First-principles data

formula	symmetry	system	method	remark	result
(132) AlZn5La2 surface	Cmcm	-	r2SCAN+rVV10	-	surface formation energy 1.2 J/m2
Sc6As2S	C2/m	-	DFT (r2SCAN)	the magnetic order is undecided	maximum atomic magnetic moment μ_max 0.25 μ_B; saturation magnetisation μ_0M_s 0.00 T; absolute value of the spin polarization at EF 0.00 %; magnetic energy difference ΔE = E_other − EFM (lowest-energy other order) -3 meV per magnetic atom
BiAsTeSe2	R3m	-	r2SCAN+rVV10	-	net spin moment 0.0 μB/atom
Ti3MnCo4	R-3m	-	DFT (r2SCAN)	-	net spin moment 0.9 μB/atom
(001) Al7Fe5Y surface	Imm2	-	DFT (r2SCAN)	-	r²SCAN adsorption energy of H -0.796 eV; E_ads of CO (r2SCAN) -1.99 eV; r2SCAN adsorption energy of H relative to that of CO 1.19 eV
Ti6ZnSn	Pm-3	(100) surface	DFT (r2SCAN)	-	surface formation energy 1.8 J/m2
barium orthophosphate	R-3m	-	G₀W₀@r2SCAN	-	calculated G0W0 band gap 8.28 eV
Al4Pt5Pd4	I4/m	-	DFT (r2SCAN)	-	energy above the lowest-energy combination of other phases 51 meV per atom; cohesion energy 5.34 eV per atom; density of states at the Fermi energy 0.30 per eV per atom
Bi3PtO7	C2221	(001) surface	r2SCAN+rVV10	-	surface formation energy 0.8 J/m2
(013) Cu4Sr3Ge4 surface	Immm	-	r2SCAN+rVV10	-	work function 3.0 eV
(201) V20Si4C7P surface	Cmm2	-	DFT (r2SCAN)	-	surface formation energy 2.7 J/m2
TaSc5N6	C2/m	-	DFT (r2SCAN)	-	ρ_calc 6.10 g cm⁻³; energy above the lowest-energy combination of other phases 8 meV per atom; cohesion energy 6.81 eV per atom; density of states at the Fermi energy 0.19 per eV per atom
Fe3Pt2	I4/mmm	-	DFT (r2SCAN)	-	maximum atomic magnetic moment μ_max 3.32 μ_B; saturation magnetisation μ_0M_s 1.74 T; absolute value of the spin polarization at EF 53 %; magnetic energy difference ΔE = E_other − EFM (lowest-energy other order) 43 meV per magnetic atom
La12Sn5Se28	P1	(100) surface	r2SCAN+rVV10	-	surface formation energy 0.6 J/m2
SnCdAg2Te4	I-4	carriers: holes	HSE06 with spin-orbit coupling where it matters, at 300 K	-	m*_DOS,h (HSE06) 0.45 mₑ
Sr3MoO6	R-3	Ta on Mo's site	the study of a defect (r2SCAN, against HSE06's band edges, with one trapped carrier's self-interaction removed)	-	ΔEf of the defect at midgap under optimal growth conditions for its formation 0.42 eV